Calculated properties

HSE run on CuAu-ordered AlGaAs2 (P-4m2), Pd in an interstitial position (Pd_{i}), chemically ordered alloy finished: Pd–Al nearest-neighbour bond length for charge +1 = 2.57 Å, Pd–As nearest-neighbour bond length for charge 0 = 2.57 Å
r²SCAN run on cubic aluminum monophosphide, Pd in an interstitial position (Pd_{i}) (remark: this charge state isn't settled) finished: Pd–Al nearest-neighbour bond length for charge +2 = 2.53 Å